Calculated properties

When Ir3V2Zn (P4/mmm) is calculated with HSEsol, the density of states within about 0.4 eV of the Fermi level is 0.619 states/eV per atom.

We ran DFT (PBEsol) on hafnium on the ruthenium site in B2 RuV (Pm-3m) (25% Hf doping) and found that its density of states within about 0.4 eV of the Fermi level is 0.813 states/eV per atom.

When La substituting for Ca (14-fold site) in Ca4AuAg2In (R-3m) (1 in 16) is calculated with HSE06 hybrid DFT, the density of states within about 0.4 eV of the Fermi level is 0.465 states/eV per atom.

We ran r2SCAN meta-GGA on a neutral La vacancy (next to 2 Al, 6 Ga and 4 La) in La3Ga3Al (P-1) (28-atom cell) and found that its density of states within about 0.4 eV of the Fermi level is 0.608 states/eV per atom.

When PdPt2Si4 (R-3m) is calculated with r2SCAN+SOC, the density of states within about 0.4 eV of the Fermi level is 0.291 states/eV per atom.

When platinum on the gold site (11-fold site) in Al2Au3Zr (P63/mmc) (1 of 18 replaced) is calculated with DFT (PBEsol), the density of states within about 0.4 eV of the Fermi level is 0.421 states/eV per atom.

When oxygen on the nitrogen site (site 5 of 5) in CHf6N7Zr2 (Pmmm) (1 of 14 replaced) is calculated with HSE06 hybrid DFT, the density of states within about 0.4 eV of the Fermi level is 0.243 states/eV per atom.

When AuSb (Pnma) is calculated with MS-PBEl, the density of states within about 0.4 eV of the Fermi level is 0.371 states/eV per atom.

We ran HSE06 hybrid DFT on a neutral La interstitial in LaPd4Zn (Cmmm) (36-atom cell) and found that its density of states within about 0.4 eV of the Fermi level is 0.296 states/eV per atom.

When a neutral Te vacancy in MnTe2 (Cmcm) (24-atom cell) is calculated with rVV10, the density of states within about 0.4 eV of the Fermi level is 0.367 states/eV per atom, the spin polarisation near the Fermi level is 8.39 %, the net spin moment of the cell is 0.264 μB and the largest spin moment on one atom is 3.247 μB.

When B2CoNi (Pm) is calculated with optB88-vdW, the density of states within about 0.4 eV of the Fermi level is 0.478 states/eV per atom.

We ran DFT (PBEsol) on Mg3OSn2Sr3 (P1) and found that its density of states within about 0.4 eV of the Fermi level is 0.293 states/eV per atom, its shear modulus (Hill average) is 22.76 GPa, its Young's modulus (Hill average) is 56.51 GPa, its highest zone-centre vibration of the computed cell is 419.2 cm⁻¹, its energy of mixing from Sr6Sn2O and Mg6Sn2O in the P-3m1 structure is -29.18 meV/atom and its Poisson's ratio (Hill average) is 0.241.

We ran MGGAC on a neutral Ir-on-Y antisite in Y2Ir3Zn (R-3m) (24-atom cell) and found that its density of states within about 0.4 eV of the Fermi level is 0.725 states/eV per atom.

When IrSn (P-3m1) is calculated with OFR2, the density of states within about 0.4 eV of the Fermi level is 0.426 states/eV per atom.

We ran rMS-RPBEl on a neutral protactinium-site vacancy in P2Pa (P4/nmm) (supercell of 24 atoms) and found that its density of states within about 0.4 eV of the Fermi level is 0.575 states/eV per atom.

We ran MVS on Ag7Cu (Cmmm) and found that its density of states within about 0.4 eV of the Fermi level is 0.253 states/eV per atom.